FNbO₃Rb₂(100) surface (I4mm), film 8.0 angstroms in thickness
functional: PBEsol
electron affinity: 1.24 eV

Cd₂Hg₂Te₅Zn(100) surface (I-4m2), film 9.1 angstroms in thickness
functional: r2SCAN+D3(BJ)-ATM
electron affinity: 4.06 eV

CuLa₃O₆, film, in (110) orientation,, thickness t ≈ 10 Å (ordered-cell indices), Se substitution at the outermost O sites
functional: r²SCAN
electron affinity: 5.32 eV

CaClInO₂(100) surface (C2/m), film 21.6 angstroms in thickness
functional: LDA
electron affinity: 4.88 eV

Cd5Se2Te3 (Imm2), (100) surface, 4.5 Å film
functional: HSE06
electron affinity: 3.29 eV

CoH₆KRb₂(110) surface (Fm-3m), film 8.8 angstroms in thickness
functional: HISS
electron affinity: 1.52 eV

AlBiO₃, film, in (001) orientation,, thickness t ≈ 10 Å (ordered-cell indices), Ga substitution at the outermost Bi sites
functional: PBEsol
electron affinity: 3.65 eV

BeCdSe2 (Pmn21), (100) surface, 11.7 Å film
functional: r²SCAN
electron affinity: 3.62 eV

BrInS₂Sn (P2₁/m), isolated sheet, 1L
functional: LDA
electron affinity: 4.78 eV

AgCdGaTe3 (Cm), (010) surface, 6.7 Å film
functional: HSE06
electron affinity: 3.69 eV

F₆Fr₂RhTl(110) surface (Fm-3m), film 9.8 angstroms in thickness
functional: TM
electron affinity: 3.08 eV

MoSe₂Te₂W (C2/m), isolated sheet, 1L
functional: HSE06+D3
remark: doubtful
electron affinity: 3.93 eV